{"compound": "wurtzite BP", "space_group": "P6_3mc, hexagonal", "method": "HSE06 hybrid DFT", "lattice thermal conductivity (LTC) along the highest-LTC direction, HSE06-BTE, 300 K [W m-1 K-1]": 504.44}
{"compound": "YMoN3", "space_group": "C2/c, monoclinic", "method": "HSE06 hybrid DFT", "lattice thermal conductivity (LTC) along the highest-LTC direction, HSE06-BTE, 300 K [W m-1 K-1]": 9.78}
{"compound": "Zn2GeSiAs4", "space_group": "I-4, tetragonal", "method": "HSE06 hybrid DFT", "lattice thermal conductivity (LTC) along the highest-LTC direction, HSE06-BTE, 300 K [W m-1 K-1]": 19.33}
{"compound": "Cu2HgSnSeS3", "space_group": "Cm, monoclinic", "system": "temperature: 300", "method": "HSE06 hybrid DFT", "lattice thermal conductivity (LTC) along the highest-LTC direction, HSE06-BTE, 300 K [W m-1 K-1]": 2.56, "average isotopically pure lattice thermal conductivity at 300 K (BTE, HSE06) [W m-1 K-1]": 2.35, "4ph share of the total scattering rate of heat-carrying phonons at 300 K (HSE06 phonon BTE) [%]": 24.9, "MFP below which phonons contribute 50% of κ_lat at 300 K (HSE06, BTE) [nm]": 134.3, "HSE06 lattice thermal conductivity in the a direction at 300 K from the phonon BTE [W m-1 K-1]": 2.44, "phononic thermal conductivity κph parallel to the crystallographic b axis at 300 K from the BTE at the HSE06 level [W m-1 K-1]": 2.56}
{"compound": "La2Be2O5", "space_group": "C2/c, monoclinic", "method": "HSE06 hybrid DFT", "lattice thermal conductivity (LTC) along the highest-LTC direction, HSE06-BTE, 300 K [W m-1 K-1]": 2.39}
{"compound": "NiTiTeO6", "space_group": "P4_2nm, tetragonal", "system": "temperature: 300, grain: 50", "method": "HSE06 hybrid DFT", "remark": "without scattering by spins", "lattice thermal conductivity (LTC) along the highest-LTC direction, HSE06-BTE, 300 K [W m-1 K-1]": 14.90, "average isotopically pure lattice thermal conductivity at 300 K (BTE, HSE06) [W m-1 K-1]": 14.98, "HSE06 lattice thermal conductivity in the a direction at 300 K from the phonon BTE [W m-1 K-1]": 14.90, "phononic thermal conductivity κph parallel to the crystallographic b axis at 300 K from the BTE at the HSE06 level [W m-1 K-1]": 14.90, "component of the lattice thermal conductivity tensor along c at 300 K (DFT-HSE06, BTE) [W m-1 K-1]": 14.32}
{"compound": "Mg4HgS5", "space_group": "R3m, rhombohedral", "method": "HSE06 hybrid DFT", "lattice thermal conductivity (LTC) along the highest-LTC direction, HSE06-BTE, 300 K [W m-1 K-1]": 10.69, "κL enhancement of the isotopically pure crystal over natural abundance at 300 K in HSE06 [%]": 4.2}
{"compound": "alpha-SrSiO3", "space_group": "C2/c", "method": "HSE06 hybrid DFT", "lattice thermal conductivity (LTC) along the highest-LTC direction, HSE06-BTE, 300 K [W m-1 K-1]": 2.90}